At the DD-PBE0 on HSE06 geometries level, a Rh-on-Ti substitution in tetragonal TiSrO₃ in I4/mcm (charge +1, spin 1, about C1 symmetry, nucleus: Sr with 12 O at 2.66 to 2.86 Å, 3.38 Å from the atom with the most spin) (remark: some of the distortion may be the host's own) shows a ⁸⁷Sr quadrupole coupling e²Qq/h of 6.55 MHz and a net unpaired spin inside the atomic Voronoi polyhedron of 0.002 electrons.